First-principles data

Task: estimate the r2SCAN+rVV10 result for BiScS₃ [R3c].
Answer: hole mass in the lightest direction 0.95 mₑ, hole mass in the heaviest direction 1.03 mₑ, distance from the holes' edge to the other spin's 0.00 eV and holes' distance to the next band at their edge 0.57 eV

Task: estimate the r2SCAN result for Tc₅Si₃ [I4/mcm].
Answer: shear modulus 112 GPa and Young's modulus 297 GPa